Crystal, Space group, Case, Functional, Remark, Result
Ta2OsB2, P4/mnc, structure optimized with r2SCAN, HSE06 + Boltzmann transport with a constant mean free path, the same calculation in r2SCAN missed its lab check; the mean Hall coefficient's sign depends on the scattering that is assumed, ordinary weak-field Hall coefficient at 295 K (negative if electron-like) (field along a) 4.23 ×10⁻¹⁰ m³/C; ordinary weak-field Hall coefficient at 295 K (negative if electron-like) (field along c) -6.61 ×10⁻¹⁰ m³/C; ordinary weak-field Hall coefficient at 295 K (negative if electron-like) (averaged over directions) 0.619 ×10⁻¹⁰ m³/C
Pd5AgP, P4/mmm, -, r²SCAN + Boltzmann transport with electron-phonon scattering, this method missed its lab check on Hall coefficients for a constant mean free path, ordinary weak-field Hall coefficient at 295 K (negative if electron-like) (field along a) -1.63 ×10⁻¹⁰ m³/C; ordinary weak-field Hall coefficient at 295 K (negative if electron-like) (field along c) -0.741 ×10⁻¹⁰ m³/C; ordinary weak-field Hall coefficient at 295 K (negative if electron-like) (averaged over directions) -1.33 ×10⁻¹⁰ m³/C; phonon-limited Hall mobility at 295 K (from the means over directions) 14 cm²/(V s)
YAgSi, P-62m, r2SCAN structure, HSE06 + Boltzmann transport with a constant relaxation time, the same calculation in r2SCAN missed its lab check on Hall coefficients for a constant mean free path; so anisotropic that a polycrystal's value can lie far from the mean, ordinary weak-field Hall coefficient at 295 K (negative if electron-like) (field along a) -70.6 ×10⁻¹⁰ m³/C; ordinary weak-field Hall coefficient at 295 K (negative if electron-like) (field along c) 114 ×10⁻¹⁰ m³/C; ordinary weak-field Hall coefficient at 295 K (negative if electron-like) (averaged over directions) -8.98 ×10⁻¹⁰ m³/C
strontium triarsenide, C2/m, "DFT structure at the r2SCAN level, a axis longest and c shortest", PBEsol + Boltzmann transport with a constant mean free path, "the same calculation in r2SCAN missed its lab check; without dispersion, so weakly bound layers or chains may lie too far apart; the mean Hall coefficient's sign depends on the scattering that is assumed; so anisotropic that a polycrystal's value can lie far from the mean", ordinary weak-field Hall coefficient at 295 K (negative if electron-like) (averaged over directions) -18.6 ×10⁻¹⁰ m³/C
CaHgPb, P63/mmc, r2SCAN structure, PBEsol + Boltzmann transport with a constant mean free path, the same calculation in r2SCAN missed its lab check, ordinary weak-field Hall coefficient at 295 K (negative if electron-like) (field along a) -1.50 ×10⁻¹⁰ m³/C; ordinary weak-field Hall coefficient at 295 K (negative if electron-like) (field along c) -5.41 ×10⁻¹⁰ m³/C; ordinary weak-field Hall coefficient at 295 K (negative if electron-like) (averaged over directions) -2.80 ×10⁻¹⁰ m³/C
B19 MoRh, -, r2SCAN-optimized geometry with lattice parameters b < a < c, LAK + Boltzmann transport with a constant relaxation time, the same calculation in r2SCAN missed its lab check on Hall coefficients for a constant mean free path; the lattice has imaginary phonons at 295 K in one or more functionals, ordinary weak-field Hall coefficient at 295 K (negative if electron-like) (field along a) 1.78 ×10⁻¹⁰ m³/C; ordinary weak-field Hall coefficient at 295 K (negative if electron-like) (field along b) 2.31 ×10⁻¹⁰ m³/C; ordinary weak-field Hall coefficient at 295 K (negative if electron-like) (field along c) 0.844 ×10⁻¹⁰ m³/C; ordinary weak-field Hall coefficient at 295 K (negative if electron-like) (averaged over directions) 1.64 ×10⁻¹⁰ m³/C
B2 nickel monoaluminide, Pm-3m, -, RPBE + Boltzmann transport with electron-phonon scattering, the same calculation in r2SCAN missed its lab check on Hall coefficients for a constant mean free path, ordinary weak-field Hall coefficient at 295 K (negative if electron-like) 0.341 ×10⁻¹⁰ m³/C; phonon-limited Hall mobility at 295 K 5.7 cm²/(V s)
LaMgAg, P-62m, structure optimized with r2SCAN, HSE06 + Boltzmann transport with a constant relaxation time, the same calculation in r2SCAN missed its lab check on Hall coefficients for a constant mean free path, ordinary weak-field Hall coefficient at 295 K (negative if electron-like) (field along a) 1.43 ×10⁻¹⁰ m³/C; ordinary weak-field Hall coefficient at 295 K (negative if electron-like) (field along c) 10.4 ×10⁻¹⁰ m³/C; ordinary weak-field Hall coefficient at 295 K (negative if electron-like) (averaged over directions) 4.42 ×10⁻¹⁰ m³/C
tetragonal lanthanum dicarbide, I4/mmm, structure optimized with r2SCAN, PBEsol + Boltzmann transport with a constant mean free path, the same calculation in r2SCAN missed its lab check, ordinary weak-field Hall coefficient at 295 K (negative if electron-like) (field along a) -2.71 ×10⁻¹⁰ m³/C; ordinary weak-field Hall coefficient at 295 K (negative if electron-like) (field along c) -2.84 ×10⁻¹⁰ m³/C; ordinary weak-field Hall coefficient at 295 K (negative if electron-like) (averaged over directions) -2.76 ×10⁻¹⁰ m³/C
Ca2Cu6P5, I4/mmm, structure optimized with r2SCAN, HSE06 + Boltzmann transport with a constant relaxation time, the same calculation in r2SCAN missed its lab check on Hall coefficients for a constant mean free path, ordinary weak-field Hall coefficient at 295 K (negative if electron-like) (field along a) 7.01 ×10⁻¹⁰ m³/C; ordinary weak-field Hall coefficient at 295 K (negative if electron-like) (field along c) 4.29 ×10⁻¹⁰ m³/C; ordinary weak-field Hall coefficient at 295 K (negative if electron-like) (averaged over directions) 6.10 ×10⁻¹⁰ m³/C
diniobium carbide, P-3m1, structure optimized with r2SCAN, HSE06 + Boltzmann transport with a constant relaxation time, the same calculation in r2SCAN missed its lab check on Hall coefficients for a constant mean free path; the lattice has imaginary phonons at 295 K in one or more functionals, ordinary weak-field Hall coefficient at 295 K (negative if electron-like) (field along a) -31.2 ×10⁻¹⁰ m³/C; ordinary weak-field Hall coefficient at 295 K (negative if electron-like) (field along c) -22.4 ×10⁻¹⁰ m³/C; ordinary weak-field Hall coefficient at 295 K (negative if electron-like) (averaged over directions) -28.3 ×10⁻¹⁰ m³/C
ScZn12, I4/mmm, structure optimized with r2SCAN, HSE06 + Boltzmann transport with a constant relaxation time, the same calculation in r2SCAN missed its lab check on Hall coefficients for a constant mean free path; the mean Hall coefficient's sign depends on the scattering that is assumed, ordinary weak-field Hall coefficient at 295 K (negative if electron-like) (field along a) -2.74 ×10⁻¹⁰ m³/C; ordinary weak-field Hall coefficient at 295 K (negative if electron-like) (field along c) 0.997 ×10⁻¹⁰ m³/C; ordinary weak-field Hall coefficient at 295 K (negative if electron-like) (averaged over directions) -1.49 ×10⁻¹⁰ m³/C
Y3PbC, Pm-3m, structure optimized with r2SCAN, LAK + Boltzmann transport with a constant relaxation time, the same calculation in r2SCAN missed its lab check on Hall coefficients for a constant mean free path, ordinary weak-field Hall coefficient at 295 K (negative if electron-like) -8.95 ×10⁻¹⁰ m³/C
Li2Pd, P6/mmm, r2SCAN structure, r²SCAN + Boltzmann transport with a constant mean free path, this method missed its lab check; the lattice has imaginary phonons at 295 K in one or more functionals; so anisotropic that a polycrystal's value can lie far from the mean, ordinary weak-field Hall coefficient at 295 K (negative if electron-like) (field along a) -1.66 ×10⁻¹⁰ m³/C; ordinary weak-field Hall coefficient at 295 K (negative if electron-like) (field along c) -3.33 ×10⁻¹⁰ m³/C; ordinary weak-field Hall coefficient at 295 K (negative if electron-like) (averaged over directions) -2.22 ×10⁻¹⁰ m³/C
ScGe, Cmcm, "r2SCAN structure, axes c < a < b", LAK + Boltzmann transport with a constant mean free path, the same calculation in r2SCAN missed its lab check; so anisotropic that a polycrystal's value can lie far from the mean, ordinary weak-field Hall coefficient at 295 K (negative if electron-like) (field along a) -0.623 ×10⁻¹⁰ m³/C; ordinary weak-field Hall coefficient at 295 K (negative if electron-like) (field along b) 1.77 ×10⁻¹⁰ m³/C; ordinary weak-field Hall coefficient at 295 K (negative if electron-like) (field along c) 7.23 ×10⁻¹⁰ m³/C; ordinary weak-field Hall coefficient at 295 K (negative if electron-like) (averaged over directions) 2.79 ×10⁻¹⁰ m³/C
YNiB4, I4/mmm, structure optimized with r2SCAN, r²SCAN + Boltzmann transport with a constant mean free path, this method missed its lab check; a component's sign depends on the scattering that is assumed, ordinary weak-field Hall coefficient at 295 K (negative if electron-like) (field along a) -1.56 ×10⁻¹⁰ m³/C; ordinary weak-field Hall coefficient at 295 K (negative if electron-like) (field along c) -9.82 ×10⁻¹⁰ m³/C; ordinary weak-field Hall coefficient at 295 K (negative if electron-like) (averaged over directions) -4.32 ×10⁻¹⁰ m³/C
Hf2PdH2, I4/mmm, structure optimized with r2SCAN, PBEsol + Boltzmann transport with a constant relaxation time, the same calculation in r2SCAN missed its lab check on Hall coefficients for a constant mean free path; a component's sign depends on the scattering that is assumed, ordinary weak-field Hall coefficient at 295 K (negative if electron-like) (field along a) -1.08 ×10⁻¹⁰ m³/C; ordinary weak-field Hall coefficient at 295 K (negative if electron-like) (field along c) 0.533 ×10⁻¹⁰ m³/C; ordinary weak-field Hall coefficient at 295 K (negative if electron-like) (averaged over directions) -0.546 ×10⁻¹⁰ m³/C
cubic rhenium trioxide, -, structure optimized with r2SCAN, HSE06 + Boltzmann transport with a constant mean free path, the same calculation in r2SCAN missed its lab check, ordinary weak-field Hall coefficient at 295 K (negative if electron-like) -2.46 ×10⁻¹⁰ m³/C
MoZn7, Fm-3m, r2SCAN structure, r²SCAN with spin–orbit coupling + Boltzmann transport with a constant mean free path, the same calculation in r2SCAN missed its lab check, ordinary weak-field Hall coefficient at 295 K (negative if electron-like) -2.61 ×10⁻¹⁰ m³/C
PtHg2, P4/mmm, -, PBEsol + Boltzmann transport with electron-phonon scattering, the same calculation in r2SCAN missed its lab check on Hall coefficients for a constant mean free path; the lattice has imaginary phonons at 295 K in one or more functionals, ordinary weak-field Hall coefficient at 295 K (negative if electron-like) (field along a) -0.484 ×10⁻¹⁰ m³/C; ordinary weak-field Hall coefficient at 295 K (negative if electron-like) (field along c) 0.406 ×10⁻¹⁰ m³/C; ordinary weak-field Hall coefficient at 295 K (negative if electron-like) (averaged over directions) -0.187 ×10⁻¹⁰ m³/C; phonon-limited Hall mobility at 295 K (from the means over directions) 2.3 cm²/(V s)
NaTl-type LiZn, -, -, PBEsol + Boltzmann transport with electron-phonon scattering, the same calculation in r2SCAN missed its lab check on Hall coefficients for a constant mean free path, ordinary weak-field Hall coefficient at 295 K (negative if electron-like) 1.08 ×10⁻¹⁰ m³/C; phonon-limited Hall mobility at 295 K 15 cm²/(V s)
CaF2-type PtGa2, -, structure optimized with r2SCAN, LAK + Boltzmann transport with a constant mean free path, the same calculation in r2SCAN missed its lab check, ordinary weak-field Hall coefficient at 295 K (negative if electron-like) 0.537 ×10⁻¹⁰ m³/C
Lu2Au2In, P4/mbm, structure optimized with r2SCAN, LAK + Boltzmann transport with a constant mean free path, the same calculation in r2SCAN missed its lab check; so anisotropic that a polycrystal's value can lie far from the mean, ordinary weak-field Hall coefficient at 295 K (negative if electron-like) (field along a) 3.03 ×10⁻¹⁰ m³/C; ordinary weak-field Hall coefficient at 295 K (negative if electron-like) (field along c) -3.01 ×10⁻¹⁰ m³/C; ordinary weak-field Hall coefficient at 295 K (negative if electron-like) (averaged over directions) 1.02 ×10⁻¹⁰ m³/C
Sc5Pd4Si6, Immm, "relaxed using the r2SCAN functional, a the shortest axis and c the longest", HSE06 + Boltzmann transport with a constant relaxation time, the same calculation in r2SCAN missed its lab check on Hall coefficients for a constant mean free path; so anisotropic that a polycrystal's value can lie far from the mean, ordinary weak-field Hall coefficient at 295 K (negative if electron-like) (field along a) -6.97 ×10⁻¹⁰ m³/C; ordinary weak-field Hall coefficient at 295 K (negative if electron-like) (field along b) 16.7 ×10⁻¹⁰ m³/C; ordinary weak-field Hall coefficient at 295 K (negative if electron-like) (field along c) 18.1 ×10⁻¹⁰ m³/C; ordinary weak-field Hall coefficient at 295 K (negative if electron-like) (averaged over directions) 9.26 ×10⁻¹⁰ m³/C